Simulation summary

MgMnI4 [R-3m] was studied in r2SCAN+U+rVV10, where its enthalpy of formation equals -1.03 eV per atom.
Pd6Y2B [R-3m] was studied in r2SCAN, where its enthalpy of formation equals -0.85 eV per atom.
Within r2SCAN+U, RuMnBa2O6 [I4/mmm] is found to have an enthalpy of formation of -2.33 eV per atom.
Tl2Pu2Cl7 [Cmmm] was studied in r2SCAN+rVV10, where its enthalpy of formation equals -2.01 eV per atom.
Al6Ca10Ge9 [R-3m] was studied in r2SCAN, where its enthalpy of formation equals -0.64 eV per atom.
Within r2SCAN, NdCe5N6 [C2/m] is found to have an enthalpy of formation of -1.69 eV per atom.
RuCoCsCl6 [C2] was studied in r2SCAN+U+rVV10, where its enthalpy of formation equals -1.18 eV per atom.
Within r2SCAN+U, Ba2La3Cu2CmO10 [Amm2] is found to have an enthalpy of formation of -2.93 eV per atom.
C2H18MgN2O12S2 [P-1] was studied in r2SCAN+rVV10, where its enthalpy of formation equals -1.07 eV per atom.
Within r2SCAN, HfNb2B4 [Immm] is found to have an enthalpy of formation of -0.93 eV per atom.
Ti5Co2 [C2/c] was studied in r2SCAN, where its enthalpy of formation equals -0.12 eV per atom.
IrMnSe4 [P2/m] was studied in r2SCAN+rVV10, where its enthalpy of formation equals -0.49 eV per atom.